DFT results

Calculations on Au2Cu2In3Sn in Pmm2 with r2SCAN+SOC yield an average DOS within approximately ±0.4 eV of the Fermi level of 0.320 states/eV per atom.
Calculations on HfN₂Zr in P6̄m2, no. 187 with WC yield an average DOS within approximately ±0.4 eV of the Fermi level of 0.258 states/eV per atom.
Calculations on CGe₃PbSi₂Sn in Pm, no. 6 (2 + 2 superlattice) with PBE (remark: doubtful) yield an average DOS within approximately ±0.4 eV of the Fermi level of 0.227 states/eV per atom.
With SCAN, we obtain for AlCoPtTi in Pmmm, no. 47 (remark: doubtful: the average over energy may be far from the value at the Fermi level itself, and can even change the other way) an average DOS within approximately ±0.4 eV of the Fermi level of 0.772 states/eV per atom.